Formula & Space group & Case & Functional & Result \\
\hline
Ba2CuAu & R3m & on the lattice of Ba2CuZn & r2SCAN & ρλ figure of merit for basal-plane transport 41.09 10⁻¹⁶ Ω m²; c-axis resistivity–mean free path product 35.29 10⁻¹⁶ Ω m² \\
V2In & I4/mmm & -1.5% uniaxial strain along [001] & PBEsol & ρλ figure of merit for basal-plane transport 8.698 10⁻¹⁶ Ω m²; c-axis resistivity–mean free path product 47.13 10⁻¹⁶ Ω m²; E_strain 1.873 meV atom⁻¹; stress along the uniaxial loading direction (positive for tension) -2.650 GPa \\
tetragonal TaAgCu2 & P4/mmm & - & r2SCAN & ρλ figure of merit for basal-plane transport 7.334 10⁻¹⁶ Ω m²; c-axis resistivity–mean free path product 12.97 10⁻¹⁶ Ω m² \\
trigonal Ta5Mo & P-3m1 & - & PBEsol & ρλ figure of merit for basal-plane transport 6.216 10⁻¹⁶ Ω m²; c-axis resistivity–mean free path product 6.681 10⁻¹⁶ Ω m²; Hill-averaged Poisson ratio 0.354; polycrystalline longitudinal sound velocity 4.395 km s⁻¹; shear sound speed (polycrystalline) 2.090 km s⁻¹; Debye temperature Θ_D from the average sound velocity 271.1 K \\
trigonal Ru3Ir2Ag & P3m1 & - & PBEsol & ρλ figure of merit for basal-plane transport 4.426 10⁻¹⁶ Ω m²; c-axis resistivity–mean free path product 13.06 10⁻¹⁶ Ω m²; Hill-averaged Poisson ratio 0.280; polycrystalline longitudinal sound velocity 5.628 km s⁻¹; shear sound speed (polycrystalline) 3.112 km s⁻¹; Debye temperature Θ_D from the average sound velocity 427.5 K \\
ZrHfN2 & R-3m & - & r2SCAN & ρλ figure of merit for basal-plane transport 7.327 10⁻¹⁶ Ω m²; c-axis resistivity–mean free path product 8.965 10⁻¹⁶ Ω m² \\
TiNiCu & I4mm & - & LDA & ρλ figure of merit for basal-plane transport 12.13 10⁻¹⁶ Ω m²; c-axis resistivity–mean free path product 16.10 10⁻¹⁶ Ω m² \\
rhombohedral SrAgNiZn & R3m & at the lattice parameters of SrIrNiZn & r2SCAN & ρλ figure of merit for basal-plane transport 13.71 10⁻¹⁶ Ω m²; c-axis resistivity–mean free path product 51.76 10⁻¹⁶ Ω m² \\
tetragonal W2MoPd & P4/mmm & - & PBEsol & ρλ figure of merit for basal-plane transport 8.892 10⁻¹⁶ Ω m²; c-axis resistivity–mean free path product 7.002 10⁻¹⁶ Ω m² \\
AgSb3 & P4/mmm & - & r2SCAN & ρλ figure of merit for basal-plane transport 8.232 10⁻¹⁶ Ω m²; c-axis resistivity–mean free path product 18.45 10⁻¹⁶ Ω m² \\
MgHf2C & R-3m & - & r2SCAN & ρλ figure of merit for basal-plane transport 14.24 10⁻¹⁶ Ω m²; c-axis resistivity–mean free path product 28.75 10⁻¹⁶ Ω m²; energy per atom referenced to the P63/mmc structure -18.41 meV atom⁻¹ \\
RhPd & R-3m & - & rSCAN & ρλ figure of merit for basal-plane transport 4.218 10⁻¹⁶ Ω m²; c-axis resistivity–mean free path product 4.197 10⁻¹⁶ Ω m² \\